First-principles data

compound, space group, system, method, remark, result
zinc-blende AlAs, F-43m, "vacancy of As, net spin 0 μB at charge +1 and 1 μB at charge 0", hybrid DFT (HSE06), "one charge is never the lowest (negative U); the carrier changes its orbital on the way; from an extrapolated curve; such barriers missed their lab check, and real ones can be far lower", "classical barrier to electron trapping by the defect in charge state +1, from configuration-coordinate curves 0.02 eV; height of the crossing point above the initial-state minimum in the configuration coordinate diagram, hole capture at q = 0 0.30 eV"
the reaction HCOOH* → COOH* + H* on Ir(211) precovered with 1.8 CH2CHCH2 per nm², -, 1.09 nm² cell, rev-vdW-DF2, this method missed its lab check on clean surfaces' barriers, energy barrier for the surface reaction from the adsorbed initial state 0.17 eV; reverse reaction barrier with respect to separately adsorbed products 1.09 eV
the gas-phase abstraction SiCl(CH3)3 + CF3 → SiCl(CH2)(CH3)2 + CHF3, -, -, ωB97X-D3(BJ), -, activation entropy at 298 K and 1 bar relative to the separated reactants on the doublet surface -143.7 J/(mol K); change in zero-point energy on going from the free reactants to the doublet transition state -11.1 kJ/mol
O3 adsorbed on Ru(10-15) precovered with 1.2 dmbd per nm², -, "1.69 nm² cell, dmbd: 2,3-dimethylbutadiene", rev-vdW-DF2, "includes a transfer of charge that depends on the cell, and is probably overstated; an adsorbed state may be short-lived; only a state on top of the layer, and a chemisorbed one may have been missed; it may split as it lands", Bader net charge Q_ads -0.43 e; ΔΦ_ads 0.90 eV; ω_max of the adsorbate (harmonic) 1052 cm^-1